Simulation summary

When 2H-molybdenum ditelluride (+1% strain along [11-20], no Poisson relaxation) is calculated with HSE, the calculated bandgap energy is 1.19 eV. As measured, unstrained MoTe2 (2H, P63/mmc) has a band gap of 1.0 eV. We ran HSE on MgInBr2Cl (P4/mmm) and found that its calculated bandgap energy is 3.56 eV. We ran GGA-PBEsol on MgCd2S2Se (I-4m2) and found that its calculated bandgap energy is 1.31 eV. We ran SOGGA on In3V2NiSe6 (P-62m) and found that its calculated bandgap energy is 0.00 eV.